Relaxed structures from a DFT study of an adlayer of CN on Al/Cu-terminated η2-CuAl(001) (axes b < c < a)

They can include metastable forms and reference structures, such as a clean host or a free molecule. Learned potentials proposed many of the starting structures, and made any amorphous part.

A slab (Al60CCu55N), relaxed in rev-vdW-DF2 with the first 80 atoms held:
117
Lattice="11.861 0 0 -5.7262 10.3872 0 0 0 27.5" pbc="T T F"
Al 3.222 1.439 6
Cu 5.719 1.651 6.026
Al -0.295 3.516 6
Cu 2.202 3.728 6.026
Al 8.048 5.594 6
Cu -1.315 5.806 6.026
Al 4.531 7.671 6
Cu 7.028 7.883 6.026
Al 1.013 9.749 6
Cu 3.511 9.961 6.026
Al 8.217 1.863 6.053
Al 4.699 3.94 6.053
Al 1.182 6.018 6.053
Al -2.335 8.095 6.053
Al 6.008 10.173 6.053
Cu 1.074 1.818 7.314
Cu 9.417 3.895 7.314
Cu 5.9 5.973 7.314
Cu 2.382 8.05 7.314
Cu -1.135 10.128 7.314
Cu 10.333 1.429 7.399
Cu 6.815 3.507 7.399
Cu 3.298 5.584 7.399
Cu -0.219 7.662 7.399
Cu -3.737 9.739 7.399
Al 5.745 1.694 8.638
Al 2.228 3.772 8.638
Al -1.29 5.849 8.638
Al 7.054 7.926 8.638
Al 3.536 10.004 8.638
Al 2.954 0.985 8.86
Al -0.563 3.063 8.86
Al 7.78 5.14 8.86
Al 4.263 7.217 8.86
Al 0.745 9.295 8.86
Al 0.163 0.276 9.083
Al 8.507 2.353 9.083
Al 4.989 4.431 9.083
Al 1.472 6.508 9.083
Al -2.046 8.586 9.083
Cu 7.436 0.541 10.321
Cu 3.919 2.618 10.321
Cu 0.401 4.696 10.321
Cu -3.116 6.773 10.321
Cu 5.227 8.851 10.321
Cu 4.834 0.152 10.406
Cu 1.317 2.229 10.406
Cu -2.201 4.307 10.406
Cu 6.143 6.384 10.406
Cu 2.625 8.462 10.406
Al 9.552 0.107 11.668
Cu 0.189 0.319 11.694
Al 2.686 0.531 11.72
Al 6.035 2.185 11.668
Cu 8.532 2.397 11.694
Al -0.832 2.608 11.72
Al 2.517 4.262 11.668
Cu 5.015 4.474 11.694
Al 7.512 4.686 11.72
Al -1 6.34 11.668
Cu 1.497 6.551 11.694
Al 3.995 6.763 11.72
Al -4.518 8.417 11.668
Cu -2.02 8.629 11.694
Al 0.477 8.841 11.72
Cu 7.404 0.486 12.982
Cu 3.886 2.564 12.982
Cu 0.369 4.641 12.982
Cu -3.148 6.718 12.982
Cu 5.195 8.796 12.982
Cu 4.802 0.097 13.067
Cu 1.284 2.175 13.067
Cu -2.233 4.252 13.067
Cu 6.111 6.33 13.067
Cu 2.593 8.407 13.067
Al 0.214 0.362 14.305
Al 8.557 2.44 14.305
Al 5.04 4.517 14.305
Al 1.523 6.595 14.305
Al -1.995 8.672 14.305
Al 5.778 1.773 14.524
Al -1.253 5.929 14.523
Al 7.095 7.996 14.531
Al 3.569 10.063 14.537
Al 2.269 3.795 14.578
Al -0.574 3.106 14.719
Al 4.302 7.269 14.724
Al 3.008 1.022 14.759
Al 7.806 5.188 14.753
Al 0.767 9.34 14.76
Cu 3.205 5.487 15.996
Cu 10.251 1.283 16.067
Cu 6.727 3.366 16.068
Cu 0.659 5.077 16.063
Cu -0.258 7.49 16.115
Cu -3.818 9.609 16.078
Cu 7.689 0.961 16.176
Cu 4.142 3.094 16.245
Cu -2.847 7.21 16.176
Cu 5.49 9.301 16.179
Al 0.598 1.021 17.139
Al 8.93 3.066 17.109
Al 5.394 5.153 17.107
Al -1.617 9.294 17.115
Cu -0.471 3.21 17.208
Cu 7.876 5.294 17.25
Cu 4.361 7.372 17.21
Cu 3.043 1.158 17.27
Al 5.512 1.304 17.292
Al -1.487 5.452 17.286
Al 6.826 7.54 17.297
Cu 0.838 9.42 17.275
Al 3.279 9.558 17.29
Al 1.857 7.119 17.436
Al 2.009 3.446 17.574
C 1.925 5.696 18.919
N 2.069 4.565 19.239

A slab (Al60CCu55N), relaxed in rev-vdW-DF2 with the first 80 atoms held:
117
Lattice="11.861 0 0 -5.7262 10.3872 0 0 0 27.5" pbc="T T F"
Al 3.222 1.439 6
Cu 5.719 1.651 6.026
Al -0.295 3.516 6
Cu 2.202 3.728 6.026
Al 8.048 5.594 6
Cu -1.315 5.806 6.026
Al 4.531 7.671 6
Cu 7.028 7.883 6.026
Al 1.013 9.749 6
Cu 3.511 9.961 6.026
Al 8.217 1.863 6.053
Al 4.699 3.94 6.053
Al 1.182 6.018 6.053
Al -2.335 8.095 6.053
Al 6.008 10.173 6.053
Cu 1.074 1.818 7.314
Cu 9.417 3.895 7.314
Cu 5.9 5.973 7.314
Cu 2.382 8.05 7.314
Cu -1.135 10.128 7.314
Cu 10.333 1.429 7.399
Cu 6.815 3.507 7.399
Cu 3.298 5.584 7.399
Cu -0.219 7.662 7.399
Cu -3.737 9.739 7.399
Al 5.745 1.694 8.638
Al 2.228 3.772 8.638
Al -1.29 5.849 8.638
Al 7.054 7.926 8.638
Al 3.536 10.004 8.638
Al 2.954 0.985 8.86
Al -0.563 3.063 8.86
Al 7.78 5.14 8.86
Al 4.263 7.217 8.86
Al 0.745 9.295 8.86
Al 0.163 0.276 9.083
Al 8.507 2.353 9.083
Al 4.989 4.431 9.083
Al 1.472 6.508 9.083
Al -2.046 8.586 9.083
Cu 7.436 0.541 10.321
Cu 3.919 2.618 10.321
Cu 0.401 4.696 10.321
Cu -3.116 6.773 10.321
Cu 5.227 8.851 10.321
Cu 4.834 0.152 10.406
Cu 1.317 2.229 10.406
Cu -2.201 4.307 10.406
Cu 6.143 6.384 10.406
Cu 2.625 8.462 10.406
Al 9.552 0.107 11.668
Cu 0.189 0.319 11.694
Al 2.686 0.531 11.72
Al 6.035 2.185 11.668
Cu 8.532 2.397 11.694
Al -0.832 2.608 11.72
Al 2.517 4.262 11.668
Cu 5.015 4.474 11.694
Al 7.512 4.686 11.72
Al -1 6.34 11.668
Cu 1.497 6.551 11.694
Al 3.995 6.763 11.72
Al -4.518 8.417 11.668
Cu -2.02 8.629 11.694
Al 0.477 8.841 11.72
Cu 7.404 0.486 12.982
Cu 3.886 2.564 12.982
Cu 0.369 4.641 12.982
Cu -3.148 6.718 12.982
Cu 5.195 8.796 12.982
Cu 4.802 0.097 13.067
Cu 1.284 2.175 13.067
Cu -2.233 4.252 13.067
Cu 6.111 6.33 13.067
Cu 2.593 8.407 13.067
Al 0.214 0.362 14.305
Al 8.557 2.44 14.305
Al 5.04 4.517 14.305
Al 1.523 6.595 14.305
Al -1.995 8.672 14.305
Al 2.275 3.839 14.527
Al -1.252 5.909 14.535
Al 7.096 7.995 14.533
Al 3.594 10.079 14.52
Al 5.751 1.75 14.564
Al 7.805 5.196 14.724
Al 0.788 9.304 14.717
Al 2.958 1.049 14.756
Al -0.54 3.101 14.761
Al 4.291 7.266 14.755
Cu 6.778 3.371 16.005
Cu 7.651 0.946 16.053
Cu 10.192 1.314 16.13
Cu 3.219 5.438 16.069
Cu -0.307 7.518 16.068
Cu -3.808 9.606 16.077
Cu 4.213 3.046 16.221
Cu 0.649 5.12 16.179
Cu -2.847 7.221 16.179
Cu 5.484 9.294 16.173
Al 0.578 0.991 17.114
Al 5.43 5.127 17.107
Al 1.893 7.219 17.113
Al -1.6 9.325 17.146
Cu 7.875 5.294 17.206
Cu 0.839 9.44 17.208
Cu 3.065 1.146 17.272
Cu -0.497 3.203 17.272
Al 1.999 3.376 17.297
Al -1.554 5.41 17.285
Cu 4.357 7.37 17.25
Al 6.828 7.536 17.297
Al 3.29 9.631 17.28
Al 5.56 1.346 17.514
Al 8.843 2.979 17.486
C 6.879 2.025 18.932
N 7.948 2.444 19.218

A slab (Al60C5Cu55N5), relaxed in rev-vdW-DF2 with the first 80 atoms held:
125
Lattice="11.861 0 0 -5.7262 10.3872 0 0 0 27.5" pbc="T T F"
Al 3.222 1.439 6
Cu 5.719 1.651 6.026
Al -0.295 3.516 6
Cu 2.202 3.728 6.026
Al 8.048 5.594 6
Cu -1.315 5.806 6.026
Al 4.531 7.671 6
Cu 7.028 7.883 6.026
Al 1.013 9.749 6
Cu 3.511 9.961 6.026
Al 8.217 1.863 6.053
Al 4.699 3.94 6.053
Al 1.182 6.018 6.053
Al -2.335 8.095 6.053
Al 6.008 10.173 6.053
Cu 1.074 1.818 7.314
Cu 9.417 3.895 7.314
Cu 5.9 5.973 7.314
Cu 2.382 8.05 7.314
Cu -1.135 10.128 7.314
Cu 10.333 1.429 7.399
Cu 6.815 3.507 7.399
Cu 3.298 5.584 7.399
Cu -0.219 7.662 7.399
Cu -3.737 9.739 7.399
Al 5.745 1.694 8.638
Al 2.228 3.772 8.638
Al -1.29 5.849 8.638
Al 7.054 7.926 8.638
Al 3.536 10.004 8.638
Al 2.954 0.985 8.86
Al -0.563 3.063 8.86
Al 7.78 5.14 8.86
Al 4.263 7.217 8.86
Al 0.745 9.295 8.86
Al 0.163 0.276 9.083
Al 8.507 2.353 9.083
Al 4.989 4.431 9.083
Al 1.472 6.508 9.083
Al -2.046 8.586 9.083
Cu 7.436 0.541 10.321
Cu 3.919 2.618 10.321
Cu 0.401 4.696 10.321
Cu -3.116 6.773 10.321
Cu 5.227 8.851 10.321
Cu 4.834 0.152 10.406
Cu 1.317 2.229 10.406
Cu -2.201 4.307 10.406
Cu 6.143 6.384 10.406
Cu 2.625 8.462 10.406
Al 9.552 0.107 11.668
Cu 0.189 0.319 11.694
Al 2.686 0.531 11.72
Al 6.035 2.185 11.668
Cu 8.532 2.397 11.694
Al -0.832 2.608 11.72
Al 2.517 4.262 11.668
Cu 5.015 4.474 11.694
Al 7.512 4.686 11.72
Al -1 6.34 11.668
Cu 1.497 6.551 11.694
Al 3.995 6.763 11.72
Al -4.518 8.417 11.668
Cu -2.02 8.629 11.694
Al 0.477 8.841 11.72
Cu 7.404 0.486 12.982
Cu 3.886 2.564 12.982
Cu 0.369 4.641 12.982
Cu -3.148 6.718 12.982
Cu 5.195 8.796 12.982
Cu 4.802 0.097 13.067
Cu 1.284 2.175 13.067
Cu -2.233 4.252 13.067
Cu 6.111 6.33 13.067
Cu 2.593 8.407 13.067
Al 0.214 0.362 14.305
Al 8.557 2.44 14.305
Al 5.04 4.517 14.305
Al 1.523 6.595 14.305
Al -1.995 8.672 14.305
Al 5.775 1.723 14.569
Al 2.254 3.792 14.584
Al -1.256 5.869 14.583
Al 7.088 7.948 14.583
Al 3.575 10.034 14.568
Al 2.967 0.996 14.676
Al -0.552 3.07 14.677
Al 7.794 5.15 14.676
Al 4.28 7.23 14.677
Al 0.762 9.307 14.674
Cu 10.23 1.309 16.027
Cu 6.722 3.38 16.021
Cu 3.203 5.466 16.013
Cu -0.318 7.549 16.01
Cu -3.843 9.628 16.017
Cu 7.676 0.919 16.07
Cu 4.156 3.002 16.082
Cu 0.649 5.082 16.096
Cu -2.866 7.153 16.089
Cu 5.479 9.225 16.085
Cu -0.506 3.198 17.143
Cu 7.846 5.265 17.146
Cu 3.001 1.129 17.151
Cu 4.328 7.343 17.155
Cu 0.805 9.431 17.154
Al 5.35 5.048 17.406
Al 1.834 7.148 17.408
Al -1.684 9.233 17.406
Al 0.508 0.905 17.455
Al 5.494 1.308 17.481
Al 8.857 2.969 17.453
Al 1.98 3.392 17.532
Al -1.534 5.463 17.529
Al 6.812 7.52 17.53
Al 3.291 9.606 17.477
C 6.84 2.006 18.891
C 4.045 4.402 18.878
C 0.528 6.492 18.875
C -2.984 8.566 18.872
C 4.622 10.326 18.889
N 11.429 0.338 19.149
N 7.927 2.388 19.154
N 2.966 4.015 19.169
N -0.548 6.095 19.16
N -4.054 8.151 19.153

A slab (Al60C5Cu55N5), relaxed in rev-vdW-DF2 with the first 80 atoms held:
125
Lattice="11.861 0 0 -5.7262 10.3872 0 0 0 27.5" pbc="T T F"
Al 3.222 1.439 6
Cu 5.719 1.651 6.026
Al -0.295 3.516 6
Cu 2.202 3.728 6.026
Al 8.048 5.594 6
Cu -1.315 5.806 6.026
Al 4.531 7.671 6
Cu 7.028 7.883 6.026
Al 1.013 9.749 6
Cu 3.511 9.961 6.026
Al 8.217 1.863 6.053
Al 4.699 3.94 6.053
Al 1.182 6.018 6.053
Al -2.335 8.095 6.053
Al 6.008 10.173 6.053
Cu 1.074 1.818 7.314
Cu 9.417 3.895 7.314
Cu 5.9 5.973 7.314
Cu 2.382 8.05 7.314
Cu -1.135 10.128 7.314
Cu 10.333 1.429 7.399
Cu 6.815 3.507 7.399
Cu 3.298 5.584 7.399
Cu -0.219 7.662 7.399
Cu -3.737 9.739 7.399
Al 5.745 1.694 8.638
Al 2.228 3.772 8.638
Al -1.29 5.849 8.638
Al 7.054 7.926 8.638
Al 3.536 10.004 8.638
Al 2.954 0.985 8.86
Al -0.563 3.063 8.86
Al 7.78 5.14 8.86
Al 4.263 7.217 8.86
Al 0.745 9.295 8.86
Al 0.163 0.276 9.083
Al 8.507 2.353 9.083
Al 4.989 4.431 9.083
Al 1.472 6.508 9.083
Al -2.046 8.586 9.083
Cu 7.436 0.541 10.321
Cu 3.919 2.618 10.321
Cu 0.401 4.696 10.321
Cu -3.116 6.773 10.321
Cu 5.227 8.851 10.321
Cu 4.834 0.152 10.406
Cu 1.317 2.229 10.406
Cu -2.201 4.307 10.406
Cu 6.143 6.384 10.406
Cu 2.625 8.462 10.406
Al 9.552 0.107 11.668
Cu 0.189 0.319 11.694
Al 2.686 0.531 11.72
Al 6.035 2.185 11.668
Cu 8.532 2.397 11.694
Al -0.832 2.608 11.72
Al 2.517 4.262 11.668
Cu 5.015 4.474 11.694
Al 7.512 4.686 11.72
Al -1 6.34 11.668
Cu 1.497 6.551 11.694
Al 3.995 6.763 11.72
Al -4.518 8.417 11.668
Cu -2.02 8.629 11.694
Al 0.477 8.841 11.72
Cu 7.404 0.486 12.982
Cu 3.886 2.564 12.982
Cu 0.369 4.641 12.982
Cu -3.148 6.718 12.982
Cu 5.195 8.796 12.982
Cu 4.802 0.097 13.067
Cu 1.284 2.175 13.067
Cu -2.233 4.252 13.067
Cu 6.111 6.33 13.067
Cu 2.593 8.407 13.067
Al 0.214 0.362 14.305
Al 8.557 2.44 14.305
Al 5.04 4.517 14.305
Al 1.523 6.595 14.305
Al -1.995 8.672 14.305
Al 5.781 1.726 14.568
Al 2.264 3.803 14.568
Al -1.254 5.88 14.568
Al 7.09 7.958 14.568
Al 3.572 10.035 14.568
Al 2.963 0.993 14.675
Al -0.554 3.07 14.675
Al 7.789 5.148 14.675
Al 4.272 7.225 14.675
Al 0.754 9.303 14.675
Cu 10.237 1.309 16.03
Cu 6.72 3.386 16.029
Cu 3.203 5.464 16.03
Cu -0.315 7.541 16.03
Cu -3.832 9.618 16.03
Cu 7.685 0.922 16.07
Cu 4.167 2.999 16.069
Cu 0.65 5.077 16.07
Cu -2.867 7.154 16.07
Cu 5.476 9.231 16.069
Cu 3.043 1.108 17.147
Cu -0.474 3.186 17.148
Cu 7.87 5.263 17.147
Cu 4.353 7.34 17.147
Cu 0.835 9.418 17.147
Al 0.534 0.901 17.454
Al 5.518 1.305 17.476
Al 8.878 2.978 17.454
Al 2.002 3.383 17.476
Al 5.361 5.055 17.454
Al -1.516 5.46 17.477
Al 1.844 7.133 17.454
Al 6.828 7.537 17.476
Al -1.674 9.21 17.454
Al 3.311 9.615 17.477
C 6.855 2.02 18.884
C 3.34 4.095 18.884
C -0.178 6.176 18.884
C -3.695 8.251 18.885
C 4.65 10.326 18.885
N 7.942 2.401 19.149
N 4.427 4.476 19.15
N 0.909 6.556 19.15
N 11.463 0.32 19.151
N -2.608 8.632 19.151

A slab (Al60C5Cu55N5), relaxed in rev-vdW-DF2 with the first 80 atoms held:
125
Lattice="11.861 0 0 -5.7262 10.3872 0 0 0 27.5" pbc="T T F"
Al 3.222 1.439 6
Cu 5.719 1.651 6.026
Al -0.295 3.516 6
Cu 2.202 3.728 6.026
Al 8.048 5.594 6
Cu -1.315 5.806 6.026
Al 4.531 7.671 6
Cu 7.028 7.883 6.026
Al 1.013 9.749 6
Cu 3.511 9.961 6.026
Al 8.217 1.863 6.053
Al 4.699 3.94 6.053
Al 1.182 6.018 6.053
Al -2.335 8.095 6.053
Al 6.008 10.173 6.053
Cu 1.074 1.818 7.314
Cu 9.417 3.895 7.314
Cu 5.9 5.973 7.314
Cu 2.382 8.05 7.314
Cu -1.135 10.128 7.314
Cu 10.333 1.429 7.399
Cu 6.815 3.507 7.399
Cu 3.298 5.584 7.399
Cu -0.219 7.662 7.399
Cu -3.737 9.739 7.399
Al 5.745 1.694 8.638
Al 2.228 3.772 8.638
Al -1.29 5.849 8.638
Al 7.054 7.926 8.638
Al 3.536 10.004 8.638
Al 2.954 0.985 8.86
Al -0.563 3.063 8.86
Al 7.78 5.14 8.86
Al 4.263 7.217 8.86
Al 0.745 9.295 8.86
Al 0.163 0.276 9.083
Al 8.507 2.353 9.083
Al 4.989 4.431 9.083
Al 1.472 6.508 9.083
Al -2.046 8.586 9.083
Cu 7.436 0.541 10.321
Cu 3.919 2.618 10.321
Cu 0.401 4.696 10.321
Cu -3.116 6.773 10.321
Cu 5.227 8.851 10.321
Cu 4.834 0.152 10.406
Cu 1.317 2.229 10.406
Cu -2.201 4.307 10.406
Cu 6.143 6.384 10.406
Cu 2.625 8.462 10.406
Al 9.552 0.107 11.668
Cu 0.189 0.319 11.694
Al 2.686 0.531 11.72
Al 6.035 2.185 11.668
Cu 8.532 2.397 11.694
Al -0.832 2.608 11.72
Al 2.517 4.262 11.668
Cu 5.015 4.474 11.694
Al 7.512 4.686 11.72
Al -1 6.34 11.668
Cu 1.497 6.551 11.694
Al 3.995 6.763 11.72
Al -4.518 8.417 11.668
Cu -2.02 8.629 11.694
Al 0.477 8.841 11.72
Cu 7.404 0.486 12.982
Cu 3.886 2.564 12.982
Cu 0.369 4.641 12.982
Cu -3.148 6.718 12.982
Cu 5.195 8.796 12.982
Cu 4.802 0.097 13.067
Cu 1.284 2.175 13.067
Cu -2.233 4.252 13.067
Cu 6.111 6.33 13.067
Cu 2.593 8.407 13.067
Al 0.214 0.362 14.305
Al 8.557 2.44 14.305
Al 5.04 4.517 14.305
Al 1.523 6.595 14.305
Al -1.995 8.672 14.305
Al 5.77 1.712 14.583
Al 2.259 3.791 14.582
Al -1.258 5.867 14.583
Al 7.086 7.948 14.583
Al 3.571 10.031 14.569
Al 2.968 0.995 14.677
Al -0.548 3.071 14.676
Al 7.797 5.153 14.676
Al 4.281 7.228 14.676
Al 0.761 9.308 14.674
Cu 10.235 1.306 16.018
Cu 6.717 3.388 16.009
Cu 3.197 5.47 16.01
Cu -0.32 7.548 16.006
Cu -3.846 9.626 16.017
Cu 7.672 0.922 16.079
Cu 4.163 3 16.096
Cu 0.647 5.078 16.092
Cu -2.869 7.15 16.09
Cu 5.473 9.228 16.087
Cu 2.994 1.126 17.149
Cu -0.511 3.197 17.145
Cu 7.829 5.271 17.149
Cu 4.316 7.35 17.154
Cu 0.787 9.436 17.151
Al 8.86 2.975 17.403
Al 5.34 5.057 17.406
Al 1.826 7.151 17.407
Al -1.696 9.219 17.404
Al 0.502 0.903 17.456
Al 5.487 1.304 17.532
Al 1.975 3.389 17.529
Al -1.545 5.452 17.529
Al 6.804 7.524 17.529
Al 3.277 9.612 17.479
C 7.557 2.323 18.875
C 4.035 4.406 18.876
C 0.521 6.491 18.872
C -2.995 8.558 18.873
C 4.613 10.322 18.892
N 11.42 0.336 19.151
N 6.479 1.932 19.163
N 2.957 4.016 19.164
N -0.555 6.09 19.155
N -4.067 8.149 19.157

A slab (Al60C5Cu55N5), relaxed in rev-vdW-DF2 with the first 80 atoms held:
125
Lattice="11.861 0 0 -5.7262 10.3872 0 0 0 27.5" pbc="T T F"
Al 3.222 1.439 6
Cu 5.719 1.651 6.026
Al -0.295 3.516 6
Cu 2.202 3.728 6.026
Al 8.048 5.594 6
Cu -1.315 5.806 6.026
Al 4.531 7.671 6
Cu 7.028 7.883 6.026
Al 1.013 9.749 6
Cu 3.511 9.961 6.026
Al 8.217 1.863 6.053
Al 4.699 3.94 6.053
Al 1.182 6.018 6.053
Al -2.335 8.095 6.053
Al 6.008 10.173 6.053
Cu 1.074 1.818 7.314
Cu 9.417 3.895 7.314
Cu 5.9 5.973 7.314
Cu 2.382 8.05 7.314
Cu -1.135 10.128 7.314
Cu 10.333 1.429 7.399
Cu 6.815 3.507 7.399
Cu 3.298 5.584 7.399
Cu -0.219 7.662 7.399
Cu -3.737 9.739 7.399
Al 5.745 1.694 8.638
Al 2.228 3.772 8.638
Al -1.29 5.849 8.638
Al 7.054 7.926 8.638
Al 3.536 10.004 8.638
Al 2.954 0.985 8.86
Al -0.563 3.063 8.86
Al 7.78 5.14 8.86
Al 4.263 7.217 8.86
Al 0.745 9.295 8.86
Al 0.163 0.276 9.083
Al 8.507 2.353 9.083
Al 4.989 4.431 9.083
Al 1.472 6.508 9.083
Al -2.046 8.586 9.083
Cu 7.436 0.541 10.321
Cu 3.919 2.618 10.321
Cu 0.401 4.696 10.321
Cu -3.116 6.773 10.321
Cu 5.227 8.851 10.321
Cu 4.834 0.152 10.406
Cu 1.317 2.229 10.406
Cu -2.201 4.307 10.406
Cu 6.143 6.384 10.406
Cu 2.625 8.462 10.406
Al 9.552 0.107 11.668
Cu 0.189 0.319 11.694
Al 2.686 0.531 11.72
Al 6.035 2.185 11.668
Cu 8.532 2.397 11.694
Al -0.832 2.608 11.72
Al 2.517 4.262 11.668
Cu 5.015 4.474 11.694
Al 7.512 4.686 11.72
Al -1 6.34 11.668
Cu 1.497 6.551 11.694
Al 3.995 6.763 11.72
Al -4.518 8.417 11.668
Cu -2.02 8.629 11.694
Al 0.477 8.841 11.72
Cu 7.404 0.486 12.982
Cu 3.886 2.564 12.982
Cu 0.369 4.641 12.982
Cu -3.148 6.718 12.982
Cu 5.195 8.796 12.982
Cu 4.802 0.097 13.067
Cu 1.284 2.175 13.067
Cu -2.233 4.252 13.067
Cu 6.111 6.33 13.067
Cu 2.593 8.407 13.067
Al 0.214 0.362 14.305
Al 8.557 2.44 14.305
Al 5.04 4.517 14.305
Al 1.523 6.595 14.305
Al -1.995 8.672 14.305
Al 5.775 1.713 14.582
Al 2.258 3.79 14.582
Al -1.26 5.868 14.582
Al 7.083 7.945 14.582
Al 3.566 10.023 14.582
Al 2.972 0.997 14.676
Al -0.546 3.074 14.676
Al 7.798 5.152 14.676
Al 4.28 7.229 14.676
Al 0.763 9.307 14.676
Cu 10.229 1.314 16.007
Cu 6.712 3.392 16.007
Cu 3.194 5.469 16.007
Cu -0.323 7.547 16.007
Cu -3.841 9.624 16.007
Cu 7.678 0.92 16.091
Cu 4.16 2.997 16.091
Cu 0.643 5.075 16.091
Cu -2.875 7.152 16.091
Cu 5.469 9.23 16.091
Cu 2.99 1.125 17.15
Cu -0.528 3.203 17.15
Cu 7.816 5.28 17.15
Cu 4.298 7.357 17.15
Cu 0.781 9.435 17.15
Al 0.505 0.907 17.405
Al 8.849 2.985 17.405
Al 5.331 5.062 17.405
Al 1.814 7.14 17.405
Al -1.703 9.217 17.405
Al 5.481 1.302 17.53
Al 1.964 3.379 17.53
Al -1.553 5.457 17.53
Al 6.79 7.534 17.53
Al 3.273 9.611 17.53
C 11.062 0.252 18.873
C 7.545 2.329 18.873
C 4.027 4.407 18.873
C 0.51 6.484 18.873
C -3.008 8.562 18.873
N 6.467 1.936 19.159
N 2.95 4.014 19.159
N -0.568 6.091 19.159
N -4.085 8.169 19.159
N 4.258 10.246 19.159

A slab (Al60C6Cu55N6), relaxed in rev-vdW-DF2 with the first 80 atoms held:
127
Lattice="11.861 0 0 -5.7262 10.3872 0 0 0 27.5" pbc="T T F"
Al 3.222 1.439 6
Cu 5.719 1.651 6.026
Al -0.295 3.516 6
Cu 2.202 3.728 6.026
Al 8.048 5.594 6
Cu -1.315 5.806 6.026
Al 4.531 7.671 6
Cu 7.028 7.883 6.026
Al 1.013 9.749 6
Cu 3.511 9.961 6.026
Al 8.217 1.863 6.053
Al 4.699 3.94 6.053
Al 1.182 6.018 6.053
Al -2.335 8.095 6.053
Al 6.008 10.173 6.053
Cu 1.074 1.818 7.314
Cu 9.417 3.895 7.314
Cu 5.9 5.973 7.314
Cu 2.382 8.05 7.314
Cu -1.135 10.128 7.314
Cu 10.333 1.429 7.399
Cu 6.815 3.507 7.399
Cu 3.298 5.584 7.399
Cu -0.219 7.662 7.399
Cu -3.737 9.739 7.399
Al 5.745 1.694 8.638
Al 2.228 3.772 8.638
Al -1.29 5.849 8.638
Al 7.054 7.926 8.638
Al 3.536 10.004 8.638
Al 2.954 0.985 8.86
Al -0.563 3.063 8.86
Al 7.78 5.14 8.86
Al 4.263 7.217 8.86
Al 0.745 9.295 8.86
Al 0.163 0.276 9.083
Al 8.507 2.353 9.083
Al 4.989 4.431 9.083
Al 1.472 6.508 9.083
Al -2.046 8.586 9.083
Cu 7.436 0.541 10.321
Cu 3.919 2.618 10.321
Cu 0.401 4.696 10.321
Cu -3.116 6.773 10.321
Cu 5.227 8.851 10.321
Cu 4.834 0.152 10.406
Cu 1.317 2.229 10.406
Cu -2.201 4.307 10.406
Cu 6.143 6.384 10.406
Cu 2.625 8.462 10.406
Al 9.552 0.107 11.668
Cu 0.189 0.319 11.694
Al 2.686 0.531 11.72
Al 6.035 2.185 11.668
Cu 8.532 2.397 11.694
Al -0.832 2.608 11.72
Al 2.517 4.262 11.668
Cu 5.015 4.474 11.694
Al 7.512 4.686 11.72
Al -1 6.34 11.668
Cu 1.497 6.551 11.694
Al 3.995 6.763 11.72
Al -4.518 8.417 11.668
Cu -2.02 8.629 11.694
Al 0.477 8.841 11.72
Cu 7.404 0.486 12.982
Cu 3.886 2.564 12.982
Cu 0.369 4.641 12.982
Cu -3.148 6.718 12.982
Cu 5.195 8.796 12.982
Cu 4.802 0.097 13.067
Cu 1.284 2.175 13.067
Cu -2.233 4.252 13.067
Cu 6.111 6.33 13.067
Cu 2.593 8.407 13.067
Al 0.214 0.362 14.305
Al 8.557 2.44 14.305
Al 5.04 4.517 14.305
Al 1.523 6.595 14.305
Al -1.995 8.672 14.305
Al -1.255 5.908 14.537
Al 5.757 1.736 14.582
Al 2.236 3.81 14.556
Al 7.042 7.977 14.576
Al 3.546 10.054 14.565
Al 2.96 0.99 14.672
Al -0.563 3.076 14.667
Al 4.26 7.242 14.674
Al 0.747 9.31 14.671
Al 7.796 5.171 14.76
Cu 10.283 1.282 16.014
Cu 6.768 3.366 16.034
Cu 3.217 5.445 15.996
Cu -0.275 7.516 16.019
Cu -3.795 9.58 16.037
Cu 7.652 0.942 16.083
Cu 4.128 3.002 16.056
Cu 0.624 5.089 16.052
Cu -2.919 7.159 16.052
Cu 5.438 9.251 16.071
Cu 3.027 1.105 17.136
Cu -0.484 3.193 17.134
Cu 4.378 7.314 17.148
Cu 0.827 9.415 17.137
Cu 7.874 5.239 17.275
Al 0.535 0.913 17.444
Al 5.304 5.023 17.389
Al 1.864 7.126 17.439
Al -1.672 9.2 17.445
Al 5.509 1.287 17.516
Al 8.905 2.94 17.455
Al 2.008 3.381 17.466
Al -1.477 5.455 17.45
Al 3.32 9.585 17.472
Al 6.807 7.526 17.601
C 9.03 0.703 18.898
C 5.378 3.57 18.855
C 1.975 4.892 18.881
C -1.507 6.969 18.854
C 6.789 9.103 18.908
N 8.859 1.847 19.133
N 5.555 2.439 19.145
C 7.542 5.812 19.074
N 1.788 6.031 19.131
N -1.699 8.103 19.12
N -5.263 10.244 19.144
N 7.298 6.213 20.153
